We ran hybrid DFT (HSE06) on a beryllium substitutional on carbon in 4H-SiC (polytype 4H, site C(k), defect charge +4, Be off-site after relaxation, similar to interstitial + adjacent vacancy) (remark: from a small supercell, whose images affect the defect strongly) and found that its interatomic distance from Be to each of its 3 nearest C among the neighbours of Be and of its original site is 1.81 Å, its spring constant for stretching between beryllium and each of the 3 closest carbon atoms adjacent to it or to its initial position is 5.2 eV/Å², its interatomic distance from Be to each of its 3 nearest Si among the neighbours of Be and of its original site is 2.30 Å, its spring constant for stretching between beryllium and each of the 3 closest silicon atoms adjacent to it or to its initial position is 5.1 eV/Å², its distance r(Be–Si) to the 4th–5th closest Si (counting the neighbours of Be and those of its starting position) is 2.32 Å and its Be–Si stretching force constant for the 4th to 5th nearest Si among the neighbors of Be and of its initial site is 4.0 eV/Å². We ran DFT (PBEsol) on beryllium at a substitutional site in cubic diamond (C) (charge state -2) (remark: from a small supercell, whose images affect the defect strongly) and found that its Be–C distance to the 4 nearest C neighbors is 1.64 Å and its stretching force constant between beryllium and each of its 4 nearest carbon atoms is 15.4 eV/Å².